Calculated properties

Calculations on GeSnO3 in Amm2, No. 38 with PBE yield a harmonic average of the effective mass of holes over crystal directions of 1.775 m_e.
Calculations on monoclinic zirconium(IV) oxide with PBEsol (remark: doubtful) yield a harmonic average of the effective mass of holes over crystal directions of 2.705 m_e.